We ran GGA-PBEsol on the pseudomorphic Zn_2ML/Cu(111) surface (remark: the added element's arrangement is assumed) and found that its work function is 4.4 eV.